Task: estimate the r2SCAN+rVV10 result for an NbOI2-type monolayer of NbOCl2 (at -4% biaxial strain, in a form with no polar shift, on the polar form's lattice) (remark: not checked against measurements; it has no polar well).
Answer: E_rel (reference: polar structure) 0.0 meV per 8-atom cell

Task: estimate the r2SCAN+rVV10 result for a surface N atom (bonded to 3 Ta, and to Si of the adsorbate; 0.8 Å above the adsorbate-free surface's top heavy atom) beside reacted SiH3(NiPr2) (split into C6H16NSi (on N and Ta) and H (on Ta)) on distorted, bare (100) slab of cubic TaN (θ = 0.65 nm⁻²) (remark: the thin slab distorts; the surface is metastable, as it has a lower form; other products may be lower).
Answer: min. N-Ta bond distance 1.89 Å, length of the longest nitrogen–tantalum bond 2.49 Å and N–Si bond length to the adsorbate 1.72 Å

Q: What does CCSD(T)//ωB97X-D3(BJ) give for the gas-phase dissociative electron attachment e⁻ + AlHMeCl → AlMeCl + H⁻ (remark: not checked against measurements)?
A: The thermochemical reaction threshold ΔE(0 K) is 2.87 eV.

Task: estimate the r²SCAN result for hafnium-site silicon next to an oxygen-site vacancy in monoclinic hafnium oxide in P2_1/c, No. 14 (O site (3 × Hf, 2.04–2.14 Å), q = 0) (remark: such values missed their lab check, which had only other elements; the frozen core may make Hf's shifts 10 to 20% too large).
Answer: Hf 4f initial-state CLS (binding-energy scale, perfect-crystal reference) of one atom at a distance of 2.4 Å from the defect centre 0.10 eV, Hf 4f initial-state CLS (binding-energy scale, perfect-crystal reference) of one atom at a distance of 3.1 Å from the defect centre 0.35 eV and Hf 4f initial-state CLS (binding-energy scale, perfect-crystal reference) of one atom at a distance of 3.8 Å from the defect centre 0.02 eV

Task: estimate the PBE0-D3(BJ)//ωB97X-D3(BJ) result for the gas-phase abstraction Ru(CH2CHCHCH2)(PhEt) + CH3 → Ru(cyclo[C(CH2CH2)CHCHCHCHCH])(CH2CHCHCH2) + CH4 (PhEt: ethylbenzene) (remark: the same calculation in ωB97M-V missed its lab check on activation energies).
Answer: enthalpy of activation at 298 K (doublet pathway, from separated reactants) 41.3 kJ mol⁻¹

Q: What does r2SCAN+rVV10 give for ClF3 adsorbed on H-terminated 4H-SiC(0001), with one H on each top Si atom (intact molecule, surface coverage 1.02 nm^-2) (remark: at best metastable, as a reacted form is lower in r2SCAN+rVV10)?
A: The shortest nonbonded distance from Cl of the adsorbed species to H of the substrate surface is 2.26 Å and the maximum adsorption-induced Cl–F bond length change is 0.016 Å.

Q: What does HSE06 on r2SCAN+rVV10 geometries give for monoclinic (P21/c) ZrO2 with Al on 6.25% of the cation sites, Ga on 6.25% of the cation sites and compensating vacancies on 3.12% of the O sites (stress-free, one quasi-random Zr28Al2Ga2O62 cell) (remark: not checked against measurements; the polar phase is strongly distorted)?
A: The HOMO energy relative to the polar Pca2_1 phase, anion-aligned is 0.05 eV and the conduction band minimum relative to that of the polar Pca21 phase (aligned at the anions) is -0.15 eV.

Task: estimate the HSE06 on r2SCAN geometries result for cubic carbon in Fd-3m, No. 227 ((111)[11-2] shear superimposed on a constant hydrostatic tensile stress of 2 GPa, other stress components relaxed, stress and strain relative to the hydrostatic state) (remark: not checked against measurements).
Answer: theoretical shear strength estimated at the r2SCAN peak-stress strain 103.1 GPa